Simulation summary

DFT (r2SCAN) predicts that a Bi dopant on a Sn site (Bi_Sn) in Hf4NiSn in P4/mcc (1 in every 4 substituted) has a lattice parameter a of 6.634 Å, a lattice constant c of 5.535 Å, an average distance from the dopant site to its 10 nearest neighbors of 2.987 Å and a ΔV/V (per-atom volumes) of 0.848 %.
MACE-MPA-0 (machine-learned potential) predicts that a Bi dopant on a Sb site (Bi_Sb) in La2AsSb in R-3m (1 in every 7 substituted) has a substitutional energy of 0.45 eV.